Computed values

formula & system & functional & remark & result \\
\hline
amorphous InGaZnO$_4$ quenched at 270 K/ps & Zn atom (bonded to 4 O at 1.96 to 2.10 Å), defect-free, quenched sample 8 & DFT-r2SCAN & such values missed their lab check; a learned potential made the glass & quadrupole coupling C_Q of ⁶⁷Zn -22.0 MHz; field-gradient asymmetry η 0.32 \\
amorphous SiO$_2$ with 4.1×10¹⁴ OH/cm² & reaction O-H* + Si(nBu)(OH)3 → O-Si(nBu)(OH)2* + H2O (Si(nBu)(OH)3 = butyltrihydroxysilane), 1.45 nm² cell & ωB97M-V//r2SCAN+rVV10 with a CCSD(T) cluster correction & r2SCAN+rVV10 missed its lab check on barriers; one patch of a glass that a learned potential made; the slab has a lower form & transition-state energy (relative to the separated reactants) -0.01 eV \\